Calculated properties

Compound  Symmetry  Case  Method  Remark  Result
gas-phase dissociation ScEt2(OH)⁺ → ScEt(OH) + C2H5⁺  -  -  ωB97M-V//ωB97X-D3(BJ)  not checked against measurements  0 K dissociation energy 3.52 eV
amorphous phase of InGaZnO4 (3 K/ps quench)  -  Ga atom (bonded to 4 O; 2.87 Å from the defect) at interstitial H (charge -1; as a hydroxyl; nearest metals Zn at 2.5 Å, In at 2.6 Å, In at 2.7 Å, In at 2.7 Å and In at 2.7 Å)  r2SCAN  not checked against measurements; a learned potential made the glass; metals trap two of the electrons, and in HSE06 such forms are almost never as stable as charge +1; includes a lasting rearrangement of the glass; without the cell's charged background, about 0.2 eV higher per unit of positive charge; with the core hole its sign may differ  initial-state gallium 1s core-electron binding energy minus its mean value in the film without defects 0.03 eV; initial-state ΔBE(Ga 1s) vs. the same atom without the defect 0.14 eV
trigonal yttrium oxyfluoride  -  Pt interstitial  DD-RSH-CAM  -  minimum Pt–O interatomic distance in charge state +4 2.02 Å; minimum Pt–O interatomic distance in charge state +2 2.04 Å; minimum Pt–O interatomic distance in charge state 0 2.05 Å
the first transition state in the aqueous cleavage of the Si-O bond of Si(C(CH3)3)(OH)2-OSiH3 (a cluster model of a low-k film or a silane's monolayer) by HF with H3O⁺  -  3 further explicit waters, etchant at 1 mol/L, its parts already together, associative path; at this point: Si-F forms and 3 H transfers  B3LYP-D4/C-PCM  -  Si–O distance to the leaving group 1.619 Å; magnitude of the imaginary frequency ν‡ 250 cm⁻¹; Si···F distance for the bond being formed 2.278 Å; angle between the incoming and leaving groups at the reaction center 83 deg
gas-phase dissociative electron attachment e⁻ + TiCpBr2 → TiBr2⁻ + Cp  -  -  CCSD(T)//ωB97X-D3(BJ)  not checked against measurements; some of this molecule's thresholds have a large triples correction; a ground state's spin is unsure  thermodynamic threshold (T = 0 K) 2.97 eV
reaction H2O* → OH* + H* on Ru(0001) precovered with 0.6 p-cymene per nm²  -  1.59 nm² cell, cymene: p-cymene  r²SCAN+rVV10//rev-vdW-DF2  the same calculation in rev-vdW-DF2 missed its lab check on clean surfaces' barriers; any barrier to entering the layer is left out  TS energy vs. gas-phase reactant -0.01 eV
HBr on the hydrogen-terminated diamond (111) surface (one H per top-layer C atom)  -  non-dissociative adsorption, θ = 1.14 nm⁻²  r²SCAN+rVV10  -  nearest nonbonded approach of adsorbate H to surface H 1.93 Å; maximum change in Br–H bond length upon adsorption 0.006 Å
amorphous In-Ga-Zn oxide (In:Ga:Zn = 3:2:1)  -  O atom (bonded to 2 In and 2 Ga; 3.32 Å from the defect) at an O vacancy holding one H (charge +1; as H on metal; the missing O was bonded to 1 In, 1 Ga and 1 Zn; nearest metals Ga at 1.8 Å, In at 2.1 Å, Zn at 2.3 Å, Ga at 3.1 Å and In at 3.7 Å)  r2SCAN  such values missed their lab check; a learned potential made the glass  electric quadrupole coupling constant C_Q of the O-17 nucleus 3.11 MHz; asymmetry parameter of the nuclear quadrupole interaction 0.81
bare bixbyite In2O3(111)  -  etch step Cl2(g) → Cl (on 1 In and 1 O) + Cl (on 2 In), with the surface's In-O parted (Cl2 breaking its Cl-Cl bond), 1.78 nm² cell  r²SCAN+rVV10  charges from the smooth valence density  Bader effective charge of the reacting In atom at the reaction's saddle point 1.91 e; Bader effective charge of the reacting O atom at the reaction's saddle point -1.24 e
hydrogen-terminated 4H-SiC(0001) with one Si-H bond per top-layer Si atom  -  etch step (*C)3SiH + H2O2(g) → (*C)2SiH(OH) + *C(OH) (H2O2 breaking the Si-C back bond), simulation box with 0.98 nm² in-plane area  HSE06-D3(BJ)//r²SCAN+rVV10  not checked against measurements; on the hexagonally stacked one of this polytype's two terraces  adsorption energy E_ads before reaction (negative = exothermic) -0.17 eV
bare TiN(100) surface  -  surface Ti atom (bonded to 5 N, and to N of the adsorbate; level with the adsorbate-free surface's top heavy atom) beside the adsorbed product of the step SiH3(NSi2H6) → SiH3* + NSi2H6*, coverage = 0.86/nm2  r²SCAN ΔSCF on r²SCAN+rVV10 geometries  its lab check passed, but had no case like this; the program warned about the relaxation's electronic state; its calibration, in a metal, may not carry over; the product may have lower forms  EB(Ti 2p3/2) (EF = 0, calibrated to one experimental line) 454.90 eV
bond-breaking step Si2H6* → SiH3SiH2* + H* on iodine-precovered molybdenum (321), 6.3 I nm⁻²  -  slab area 1.11 × 10⁻¹⁴ cm² per cell  harmonic transition-state theory on r²SCAN+rVV10//rev-vdW-DF2  the same calculation in rev-vdW-DF2 missed its lab check on clean surfaces' barriers; the layer rearranges into a higher form than its reference, and a lower one may exist; an adsorbate has partly split; an adsorbed state may be short-lived; it may split as it lands; the saddle is mainly another motion than the bond's breaking  log10(k1/s⁻¹), forward step, T = 200 °C 11.9; log10(k1/s⁻¹), forward step, T = 300 °C 12.1; log10(k1/s⁻¹), forward step, T = 400 °C 12.3
GaSb (F-43m) with Tl on 3.12% of the Ga sites (5.5×10²⁰ cm⁻³)  -  periodic array of neutral dopants, at the undoped r2SCAN+rVV10 lattice, no spin-orbit coupling  LAK on r²SCAN geometries  not checked against measurements  energy shift of the top of the valence band on doping, with the cores of the host atoms lined up 0.032 eV; band-unfolding weight of the VBM state 98 %; Tl character at the top of the valence band 1.3 %; doping-induced conduction band edge shift (aligned at the host cores) -0.005 eV; spectral weight retained by the conduction band edge 100 %; thallium character of the conduction band edge 1.1 %
cubic platinum dialuminide  Fm-3m  P at a vacancy trap on the Al sublattice  RPBE on rescaled r²SCAN geometries  not checked against measurements; the lowest interstitial has a host atom off its site, which may take a high barrier to reach; in the undisturbed crystal it would dissolve less, bind to vacancies much more strongly and perhaps move faster  log₁₀ cv for 50% P trapping at 100 °C (cv in vacancies per host atom) -18.2; log₁₀ cv for 50% P trapping at 400 °C (cv in vacancies per host atom) -9.9; log₁₀ cv for 50% P trapping at 800 °C (cv in vacancies per host atom) -6.1
bare GaP(110)  -  etch step HF(g) → F (on 1 Ga) + H (on 1 P) (HF splitting its H-F bond, starting over Ga and P), 1.25 nm² cell  transition-state theory on RPBE//r²SCAN+rVV10  not checked against measurements  lg(r/s⁻¹) per free surface site at 600 °C, starting from the gas at a pressure of 1 Torr 3.6; log10 of the unimolecular rate constant in s⁻¹ at 25 °C, adsorbed state to transition state 11.2; log10 of the unimolecular rate constant in s⁻¹ at 250 °C, adsorbed state to transition state 11.7
reaction Sc(Me-amd)Cp2* → ScCp2* + Me-amd* on Al/Sc-terminated Al3Sc(111) precovered with 2.0 Me-amd per nm²  -  2.03 nm² cell, Me-amd: N,N'-dimethylacetamidinate  rev-vdW-DF2  this method missed its lab check on clean surfaces' barriers; it binds differently on the clean surface; the clean surface's value is doubtful  change in transition-state energy from the clean surface, with both energies relative to the gas 2.72 eV
aqueous-phase process [Cr(SO4)(H2O)5]⁺ + SO4²⁻ → [Cr(SO4)2(H2O)4]⁻ + H2O  -  ligand, in any protonation state: sulfate  LC-ωPBE-D3(BJ)/SMD//B3LYP-D4 with no outer waters  the same calculation in ωB97M-V/SMD missed its lab check; the method's mean absolute error on like measurements is 10.4 log units  lg K for complex formation at 25 °C 14.5
bulk CaO crystal  Fm-3m  etch reaction CaO(s) + 2 Htfac(g) → Ca(tfac)2(g) + H2O(g) (tfac = trifluoroacetylacetonate)  rev-vdW-DF2//r²SCAN+rVV10  only r2SCAN+rVV10 has a lab check's verdict  energy change of the overall reaction per etched atom 0.04 eV
diffusion of the Co self-interstitial along the coincidence interface of Si-terminated CoSi2(111) with bcc Ta(110)  -  domain matching at 5:8 surface unit cells, 24.7° twist, Ta carrying strains of 0.5% and -1.5%  r2SCAN  this method missed its lab check; an idealized interface  E_segr vs the same defect in bulk CoSi2 (<0 = bound) 0.22 eV
amorphous In-Ga mixed oxide with a molar In-to-Ga ratio of 1:2  -  metal with a share of the trapped electrons at an O vacancy holding one H (charge -1; with two electrons trapped on metals)  r²SCAN ΔSCF  not checked against measurements; a learned potential made the glass; some sites may ionize in a larger cell; some sites aren't minima in HSE06; some sites include a lasting rearrangement of the glass; most sites are probably less stable than at charge +1  1σ of the In 3d CLS (N = 28 sites with In as that atom) 0.27 eV
aqueous cleavage of the Si-C bond of Si(OH)2-CH2 in the ring Si(OH)2CH2(SiH2CH2)2 (a cluster model of SiC or SiCO) by HF  -  dissociative (D) path, alternative to the lowest located, +3 explicit H2O, 1 M etchant  r²SCAN-D4/SMD//B3LYP-D4  this method missed its lab check  ΔG‡ at 25 °C (maximum rise in G from the reactants or any prior minimum) 163.1 kJ/mol
sigma-5 (210)[001] symmetric tilt grain boundary in fcc Rh with In impurity  -  substitutional at the most compressed Rh site, one solute per 0.81 nm²  r2SCAN  this method missed its lab check  solute binding energy relative to a substitutional site in bulk Rh, negative if bound -0.13 eV
amorphous In-Zn oxide (In:Zn = 1:3)  -  54 Zn atoms, defect-free, quenched sample 7  r²SCAN with semicore states  such values missed their lab check; a learned potential made the glass  mean absolute ⁶⁷Zn NQCC (C_Q) over all Zn nuclei 19.5 MHz; mean absolute value of C_Q (e²qQ/h) for ⁶⁷Zn in the 45 ZnO4 polyhedra 19.0 MHz; mean absolute value of C_Q (e²qQ/h) for ⁶⁷Zn in the 8 ZnO5 polyhedra 19.5 MHz
vacancy-trapped H atom on an O site in amorphous In–Ga–Sn–Zn–O, In:Ga:Sn:Zn = 2:1:1:2  -  electron chemical potential at the CBM, 12 sampled sites that can bind excess electrons  HISS  a learned potential made the glass; not checked against measurements  site fraction with stable q = +1 92 %; site fraction with stable q = -1 8 %